Simulation summary

| Crystal | Space group | System | Theory | Remark | E_form [eV] |
|---|---|---|---|---|---|
| Mg2Y3 | P4/mmm | neutral Y_i, 40-atom cell, Y-rich growth conditions | PET-OMat-S (machine-learned potential) | - | 2.5 |
| ordered PbS0.75Te0.25 | Amm2 | neutral V_Pb (site 1 of 3), 32-atom cell, μi = μi(pure element) | HSE | doubtful: it includes the strain energy of another functional's geometry | 2.6 |
| ordered In0.75Ga0.25Sb | Pmm2 | neutral Sb_i, 32-atom cell, μi = μi(pure element) | MS-PBEl | doubtful: it includes the strain energy of another functional's geometry | 2.7 |
| In2Al2N3P | Pm | neutral In-on-P antisite (next to 2 Al and 2 In), 32-atom cell, from the pure elements | GGA-PBEsol | - | 2.3 |
| Sc4TiAl3 | P4/mmm | neutral Ti-on-Al antisite (site 1 of 3), 32-atom cell, from the pure elements | GGA-PBEsol | - | 1.6 |
| Bi2Pd | Fm-3m | neutral V_Bi, 24-atom cell, Pd-rich growth conditions | optB88-vdW | doubtful | 1.0 |
| VW2TaS8 | P3m1 | neutral v_W (site 1 of 2), 36-atom cell, μi = μi(pure element) | rVV10 | - | 5.0 |
| Zn6S3Se2Te | P3m1 | neutral V_Zn (site 6 of 6), 36-atom cell, μi = μi(pure element) | LDA | doubtful: it includes the strain energy of another functional's geometry | 3.5 |
| Mo3IrPtAl3 | R3 | neutral Ir_Pt, 32-atom cell, μi = μi(pure element) | PET-MAD-S 1.6 (machine-learned potential) | - | -0.2 |
| Zr6IrSb2 | P31m | neutral Sb vacancy, 27-atom cell, from the pure elements | r2SCAN+SOC | - | 4.6 |
| ordered InP0.5Sb0.5 | P1 | neutral In_Sb (site 1 of 2), 32-atom cell, μi = μi(pure element) | HSE | doubtful: it includes the strain energy of another functional's geometry | 1.8 |
| Sr3La3Si4 | C2 | neutral V_Sr (12-fold site), 30-atom cell, μi = μi(pure element) | HSE | doubtful: it includes the strain energy of another functional's geometry | 1.8 |